DFT results

| Compound | Symmetry | Functional | Result |
|---|---|---|---|
| rubidium thallium plutonium oxide Rb3Tl2PuO6 | C2/m | r²SCAN | m*_DOS (electrons) 6.5 m0; effective density of states for electrons at T = 300 K 4.1e+20 cm^-3; energy distance to the next-lowest conduction band with the same spin orientation 0.09 eV; separation between the spin-up and spin-down conduction band minima 0.14 eV; effective mass of a hole (m*_h) 2.4 m0; density of states effective mass of holes 3.8 m0 |
| lead lanthanum oxide PbLa3O6 | R-3 | r2SCAN shifted to the HSE06 gap | refractive index perpendicular to the c axis at 589 nm 2.14; refractive index n in the crystallographic c direction at λ = 589 nm 2.11 |
| Rb2NaAsCl6 | I4/m | r2SCAN+rVV10 | cell volume per atom 27.2 A^3/atom |
| hafnium copper germanide Hf2CuGe2 | C2/m | r²SCAN | plasma frequency 3.45 eV; v_F,rms 4.49 ×10⁵ m/s; figure of merit ρ_0λ 19.5 ×10⁻¹⁶ Ω m²; ħω_p,min 3.12 eV; largest intraband plasma frequency 3.89 eV; ρλ product along the best axis 16.4 ×10⁻¹⁶ Ω m² |